Within PBE0-D3(BJ) on r2SCAN+rVV10 geometries, one Ar atom in amorphous SiOCN with 11% H (modelled as Si40O40N18C10H14) (at one cell's lowest site, centred 2.87 Å from the nearest atom of the undisturbed glass, closest contact Ar to H 2.86 Å) (remark: not checked against measurements; the glass is a bond-switching model) is found to have an incorporation energy E_inc (free-gas reference, negative means bound) of -0.23 eV.
The reaction [C2H3O2]* + Hf(MeCp)2Me2 → Me* + [C2H3O2]Hf(MeCp)2Me* (Hf(MeCp)2Me2 = dimethylbis(methylcyclopentadienyl)hafnium) at a full inhibitor layer of acetic acid (bound by AcOH + OH* → C2H3O2* + H2O; 6.7 per nm²) on amorphous HfO₂ with 6.7 OH per 100 Å² of surface (surface cell area 1.19 nm², p = 10 Pa) was studied in transition-state theory on r2SCAN+rVV10 (remark: not checked against measurements; from a constrained structure, not a true saddle; one patch of a glass that a learned potential made; other bonds change too; with estimated vibrations), where its log10 of the rate constant of the reverse reaction in s⁻¹ at 250 °C equals 9.6.
Sc on Si's site paired with one Si vacancy in ScSi (Cmcm) was studied in DFT (r2SCAN) (remark: this method missed its lab check on diffusion in compounds; uses lower magnetic states in which it wasn't relaxed), where its activation energy for c-axis migration, measured from the lowest-lying metastable configuration on the path equals 0.85 eV.
One Kr atom in hydrogenated amorphous silicon carbonitride (SiCN:H) with 39% H (modelled as Si36N22C28H54) (at one cell's lowest site, centred 2.17 Å from the nearest atom of the undisturbed glass, closest contact Kr to H 2.80 Å) was studied in r2SCAN on r2SCAN+rVV10 geometries (remark: not checked against measurements; the glass is a bond-switching model), where its incorporation energy E_inc (free-gas reference, negative means bound) equals 0.12 eV.
An In atom (bonded to 6 O; to 5 O without the defect; 2.64 Å from the defect) at interstitial H (charge -1; as a hydroxyl; nearest metals Ga at 2.4 Å, In at 2.6 Å, In at 2.6 Å, In at 2.6 Å and In at 2.9 Å) in amorphous In-Ga-Zn-O (In:Ga:Zn = 2:2:1) was studied in DFT (r2SCAN) (remark: such values missed their lab check, which had only other elements; a learned potential made the glass; it may ionize in a larger cell; metals trap two of the electrons, and in HSE06 such forms are almost never as stable as charge +1), where its ¹¹⁵In C_Q equals 195 MHz and its EFG asymmetry parameter η equals 0.21.
Within DFT (r2SCAN), the (V(O) + Hᵢ) complex in bixbyite In₂O₃ (total magnetization (μB): 0 for q = +3, 1 for q = +2) (remark: one charge is never the lowest (negative U); the pair isn't bound at some charges; the host also self-traps holes; such barriers missed their lab check, and real ones can be far lower) is found to have a height of the crossing point above the initial-state minimum in the configuration coordinate diagram, hole capture at q = +2 of 0.30 eV.
Within CCSD(T)//ωB97X-D3(BJ), the gas-phase dissociative electron attachment e⁻ + SiH3(OPh) → SiH3 + OPh⁻ (remark: not checked against measurements) is found to have a thermochemical reaction threshold ΔE(0 K) of 1.71 eV.
Within r2SCAN-D4//PBE0-D3(BJ), the gas-phase reaction Si(NEt2)(OMe)3 → Si(NHEt)(OMe)3 + C2H4 (remark: not checked against measurements) is found to have an enthalpy of reaction at 298 K of 76.7 kJ/mol.
Within ωB97M-V//ωB97X-D3(BJ), the gas-phase dissociative ionization e⁻ + SnMe(NH2) → SnMe + NH2⁺ + 2 e⁻ (remark: not checked against measurements) is found to have a thermochemical reaction threshold ΔE(0 K) of 14.34 eV.
The reaction O-H* + (O)2SiH(NMe2)* → (O)3SiH* + HNMe2 (later ligand exchange; following O-H* + SiH(NMe2)3 → O-SiH(NMe2)2* + HNMe2 and then O-H* + O-SiH(NMe2)2* → (O)2SiH(NMe2)* + HNMe2; the grafted Si is bonded to two O of the surface) on amorphous SiO₂ with 4.1×10¹⁴ OH/cm² (surface cell area 1.45 nm²) was studied in transition-state theory on ωB97M-V//r2SCAN+rVV10 with a CCSD(T) cluster correction (remark: r2SCAN+rVV10 missed its lab check on barriers; may be largely strain; one patch of a glass that a learned potential made; the products lie above the transition state), where its log k (base 10, s⁻¹), 100 °C equals 2.8, its log k (base 10, s⁻¹), 200 °C equals 4.7, its log k (base 10, s⁻¹), 300 °C equals 5.9 and its log k (base 10, s⁻¹), 400 °C equals 6.8.
the elementary step cyclo[C(CHC)CH(O)CHCHCHCH]* → cyclo[C(CHC)CH(O)CCHCHCH]* + H* on the Ru(101̄5) surface was studied in RPBE//rev-vdW-DF2 (remark: not checked against measurements), where its reaction energy at infinite separation of the adsorbed species equals 0.84 eV.
Within DD-RSH-CAM, the Cr(Si) defect in zinc-blende Ge₀.₅Si₀.₅ (F4̄3m, No. 216) (remark: may be too deep; unreliable, as a larger cell changes the relaxation energy greatly; this method missed its lab check on levels) is found to have a ⟨ħω⟩ (h⁺ capture, initial q = -1) of 25 meV.